Calculated properties

With r2SCAN, we obtain for the (102) surface plane of tetragonal SrCu2Ge2 [No. 139] a surface energy σ of 0.9 J/m². Calculations on the (11-21) surface plane of hexagonal HfCuGe [No. 189] with r2SCAN yield a surface energy σ of 1.4 J/m². Calculations on the (201) surface plane of monoclinic RuGa15Bi8P8 [No. 5] with r2SCAN+rVV10 yield a surface energy σ of 0.7 J/m². With r2SCAN, we obtain for the (01-12) surface plane of rhombohedral CaBiO3 [No. 146] a surface energy σ of 0.7 J/m². With r2SCAN+rVV10, we obtain for the (101) surface of Li2BaGeO4 [I-42m] (remark: may be polar) a surface energy σ of 1.7 J/m². With r2SCAN, we obtain for the (01-1) surface plane of monoclinic Na7Sr8Mn8AgH48 [No. 8] (remark: may be polar) a surface energy σ of 0.4 J/m². With LDA, we obtain for the (102) surface plane of FeB-type HfB a surface energy σ of 2.8 J/m². With r2SCAN, we obtain for the (101) surface of Fe2Co2Al [I4/mmm] a surface energy σ of 2.6 J/m². Calculations on the (111) surface plane of orthorhombic Tl3VSe2S2 [No. 42] with r2SCAN+rVV10 (remark: may be polar) yield a surface energy σ of 0.4 J/m². With r2SCAN+rVV10, we obtain for the (110) surface plane of tetragonal ZrTe4 [No. 124] a surface energy σ of 0.3 J/m². With r2SCAN+rVV10, we obtain for the (0001) surface of Cs6K3AlSb4 [P63/mmc] (remark: may be polar) a surface energy σ of 0.4 J/m². Calculations on the (110) surface plane of cubic CdZn26O27 [No. 216] with r2SCAN yield a surface energy σ of 1.1 J/m². With r2SCAN+rVV10, we obtain for the (102) surface plane of chalcopyrite-ordered In0.5Ga0.5As a surface energy σ of 0.8 J/m². Calculations on the (10-11) surface of NaCa3RuO6 [R-3c] with r2SCAN (remark: may be polar) yield a surface energy σ of 1.3 J/m². With r2SCAN, we obtain for the (11-22) surface of AlB2-type BaGa2 [P6/mmm] a surface energy σ of 0.8 J/m². With r2SCAN, we obtain for the (110) surface plane of tetragonal NiZr2N2 [No. 139] (NM calculation) a surface energy σ of 1.7 J/m².